Computed values

amorphous Ga-Zn-O with Ga:Zn = 2:1, O atom (bonded to 2 Ga and 1 Zn; 3.90 Å from the defect) at interstitial H (charge -1; as a hydroxyl; nearest metals Ga at 2.4 Å, Zn at 2.4 Å, Zn at 2.5 Å, Ga at 3.0 Å and Ga at 3.4 Å) / LAK on r²SCAN geometries (remark: such values missed their lab check; a learned potential made the glass; metals trap two of the electrons; includes a lasting rearrangement of the glass) / ¹⁷O quadrupolar coupling constant C_Q: 5.68 MHz
tetragonal polymorph of Hf$_{0.5}$Zr$_{0.5}$O$_{2}$ (P42/nmc) with 9.38% of its cation sites taken by La and 9.38% by P, fully relaxed, single Hf$_{13}$Zr$_{13}$La$_{3}$P$_{3}$O$_{64}$ SQS / HSE06 on r²SCAN+rVV10 geometries (remark: not checked against measurements; the tetragonal cell is distorted, and is tetragonal only on average) / calculated electronic band gap (counting any defect levels): 5.44 eV
CaF2 (Fm-3m), N migration by the interstitial mechanism, path: the lowest for long-range travel, charge -1 / DFT-PBEsol (remark: a rival form or path lies close; not checked against measurements) / ΔV$_{m}$ (> 0 if the migration barrier rises under compression): 5.7 Å³
amorphous HfO$_{2}$ with a surface OH density of 6.7 nm⁻², surface Hf atom (bonded to 6 O, and to F of the adsorbate; 1.8 Å below the adsorbate-free surface's top heavy atom) beside intact adsorbed TiF4, surface coverage 0.84 nm⁻² / r²SCAN ΔSCF on r²SCAN+rVV10 geometries (remark: its lab check passed, but had no case like this; one small patch, and a learned potential made the glass; partly dissociated, with a bond stretched by over 18%; its calibration, in a metal, may not carry over; a bond of the surface opens; less sure for a transition metal in a compound) / Hf 4f7/2 binding energy (referenced to the vacuum level of the adsorbate-free surface, calibrated to one measured line): 21.22 eV
decomposition of surface-bound CH$_{2}$NCH to surface-bound CH$_{2}$ and HCN on aluminum-terminated Ni$_{2}$Al$_{3}$(10$\bar{1}$1) / harmonic transition-state theory on optB88-vdW//rev-vdW-DF2 (remark: the same calculation in rev-vdW-DF2 missed its lab check on barriers) / log10 of the forward rate coefficient in s⁻¹ at 200 °C: 3.9 / log10 of the forward rate coefficient in s⁻¹ at 300 °C: 5.6 / log10 of the forward rate coefficient in s⁻¹ at 400 °C: 6.7 / log₁₀(k_−1/s⁻¹), reverse step, per site with θ = 1 for each reacting adsorbate, T = 300 °C: -3.4
OH* dissociation into H* and O* on the Si-terminated HfSi (210) slab, axes labelled so that b < c < a / r²SCAN+rVV10//rev-vdW-DF2 (remark: not checked against measurements) / reaction energy E$_{rxn}$, non-interacting separate adsorbates: -0.77 eV
a shorted capacitor of wurtzite Al0.86Sc0.14N (0001) between Ti(0001) electrodes, 8 cation planes thick, ordered alloy with zigzag chains of the rarer cation, hcp Ti strained to fit the film, single domain, planes counted from the interface that the polarization points away from / r²SCAN+rVV10 (remark: not checked against measurements; an interface reacted) / mean Bader charge per cation in cation plane 1: 1.65 e / mean Bader charge per cation in cation plane 2: 2.32 e / mean Bader charge per cation in cation plane 3: 2.32 e / mean Bader charge per cation in cation plane 4: 2.32 e / mean Bader charge per cation in cation plane 5: 2.32 e / mean Bader charge per cation in cation plane 6: 2.32 e
amorphous InGaZnO_x (In/Ga/Zn molar ratio 3/1/1), Zn atom (bonded to 4 O; 2.32 Å from the defect) at an O vacancy holding two H (charge 0; as two H on metals; the missing O was bonded to 1 In and 2 Ga; nearest metals Ga at 2.0 Å, Ga at 2.2 Å, In at 2.7 Å, In at 3.4 Å and In at 3.6 Å) / DFT-r2SCAN (remark: not checked against measurements; a learned potential made the glass; with the core hole its sign may differ) / initial-state contribution to the Zn 1s binding energy shift from the average over Zn atoms in the defect-free film: -0.01 eV / Zn 1s binding energy shift in the initial-state approximation, relative to the same atom without the defect: 0.25 eV
Ni$_{2}$Si (Pnma, #62), He diffusing interstitially / RPBE on rescaled r²SCAN geometries (remark: not checked against measurements; an unconverged hop may be higher) / migration energy E$_{m}$ along [010] excluding zero-point energy: 0.37 eV / diffusion barrier along [010] with r2SCAN zero-point correction: 0.32 eV
the reaction NH3* + F* → NH2* + HF* on Si-terminated ZrSi2(021) (axes c < a < b) / r²SCAN+rVV10//rev-vdW-DF2 (remark: the same calculation in rev-vdW-DF2 missed its lab check) / energy barrier measured from the isolated adsorbed reactants: 1.04 eV
tetragonal rutile SnO$_{2}$, Mg$_{Sn}$ defect, N↑ − N↓ equivalent to 1 μB at q = -1 and 0 μB at q = -2 / DD-r²SCAN (remark: such values missed their lab check) / ΔE$_{rel}$ at q = -1, initial geometry q = -2: 1.10 eV / electron–phonon coupling strength (Huang–Rhys factor) in charge state -1, from the geometry of charge state -2: 32 / effective mode energy in charge state -1, one-dimensional -1/-2 configuration coordinate: 29 meV / ΔE$_{rel}$ at q = -2, initial geometry q = -1: 1.38 eV / electron–phonon coupling strength (Huang–Rhys factor) in charge state -2, from the geometry of charge state -1: 37 / effective mode energy in charge state -2, one-dimensional -1/-2 configuration coordinate: 33 meV
bare (0001) face of beta-Si$_{3}$N$_{4}$, surface Si atom (bonded to 4 N; 0.2 Å below the adsorbate-free surface's top heavy atom) beside reacted CF4 (split into CF2 (on N) and 2 × F (on Si)), surface coverage 0.67 nm⁻² / HSE06 ΔSCF on r²SCAN+rVV10 geometries (remark: its lab check passed, but had no case like this; the surface is metastable, as it has a lower form; other products may be lower) / Si 2p3/2 binding energy (referenced to the vacuum level of the adsorbate-free surface, calibrated to one measured line): 108.03 eV / Si 2p3/2 core-level shift with respect to the substrate line: 1.22 eV
hydroxylated (0001) surface of α-Al$_{2}$O$_{3}$ with a bridging OH density of 15.3 nm⁻², surface O atom (bonded to 2 Al, and to Zr of the adsorbate; 0.1 Å above the adsorbate-free surface's top heavy atom; one of 2 alike) beside the adsorbed product of the step O-H* + O-Zr(C5H5)(NMe2)2* → (O)2Zr(C5H5)(NMe2)* + HNMe2 (earlier: ZrCp(NMe2)3 binds at O-H and loses NMe2 as HNMe2), surface coverage 0.73 nm⁻² / HSE06 ΔSCF on r²SCAN+rVV10 geometries (remark: its lab check passed, but had no case like this; the product may have lower forms) / O 1s binding energy (referenced to the vacuum level of the adsorbate-free surface, calibrated to one measured line): 533.87 eV / O 1s core-level shift with respect to the substrate line: -0.29 eV
Si$_{3}$N$_{4}$ on polar Al$_{0.25}$Ga$_{0.75}$N surfaces, Si atom (bonded to 3 N at 1.79 to 1.86 Å and 1 Ga at 2.47 Å; 1.6 Å from the defect's centre; 0.8 Å into the amorphous Si3N4 from the interface at the N face (000-1) of Al0.25Ga0.75N) at an N vacancy (charge -1; 0.8 Å into the Al0.25Ga0.75N from the interface at the N face (000-1) of Al0.25Ga0.75N) in a stack / HSE06 ΔSCF (remark: atoms' shifts narrowly missed their lab check; one small model of the interface; the frozen core made Si's shifts 12% too large in test molecules) / Si 2p binding energy shift relative to the average inside the defect-free amorphous Si$_{3}$N$_{4}$: -0.99 eV
MoO$_{2}$Cl(a) → MoO$_{2}$(a) + Cl(a) on Si-terminated Mo$_{3}$Si(110) predosed to a coverage of 8.9 O atoms/nm², in-plane cell area 1.35 nm² / harmonic transition-state theory on rev-vdW-DF2 (remark: this method missed its lab check on clean surfaces' barriers; the surface itself rearranges; the layer rearranges into a higher form than its reference, and a lower one may exist; the layer has a lower arrangement that the search missed) / log10 of the forward rate coefficient in s⁻¹ at 200 °C: 2.1 / log10 of the forward rate coefficient in s⁻¹ at 300 °C: 3.9 / log10 of the forward rate coefficient in s⁻¹ at 400 °C: 5.1
wurtzite ZnO (P63mc), As on O's site, net spin 0 μB at charge +5 and 1 μB at charge +4, in a metastable form at charge +5 / HISS (remark: it has rearranged away from the named sites; one charge is never the lowest (negative U); the same atoms are lower as another defect; an unsure charge correction; from an extrapolated curve; such values missed their lab check) / ΔE$_{rel}$ at q = +4, initial geometry q = +5: 2.15 eV